Simulation summary

When Ti4TaAg3 in P4/mmm is calculated with HSE06, the formation enthalpy is 0.12 eV/atom.
When xenotime-type ScAsO4 is calculated with HSE06, the formation enthalpy is -2.40 eV/atom.
We ran r2SCAN on Ti2BaN3 in Immm, No. 71 and found that its formation enthalpy is -1.58 eV/atom.
When Au4Rb6BrCl in I4/mmm, No. 139 is calculated with vdW-DF-C09, the formation enthalpy is -0.87 eV/atom.
We ran r2SCAN on AlCo2Ti2 in Immm, No. 71 and found that its formation enthalpy is -0.37 eV/atom.
When SnMo3Se8 in R-3 is calculated with LDA (remark: doubtful: it includes the strain energy of another functional's geometry), the formation enthalpy is -0.21 eV/atom.
We ran SevenNet-l3i5 (machine-learned potential) on Sn2Ru2Ba in I4/mmm, No. 139 and found that its formation enthalpy is -0.22 eV/atom.
We ran PBEsol on Ga2LaMg in P4/mmm, No. 123 and found that its formation enthalpy is -0.40 eV/atom.
We ran r2SCAN on Ga4PAsSb2 in Pmm2, No. 25 and found that its formation enthalpy is -0.31 eV/atom.
When Lu2Se3 in R-3c, No. 167 is calculated with LDA (remark: doubtful: it includes the strain energy of another functional's geometry), the formation enthalpy is -1.75 eV/atom.
When Cu2MgSe2 in P-3m1, No. 164 is calculated with HSE06, the formation enthalpy is -0.69 eV/atom.
We ran PBEsol on BiMgBaH in P3m1, No. 156 and found that its formation enthalpy is -0.68 eV/atom.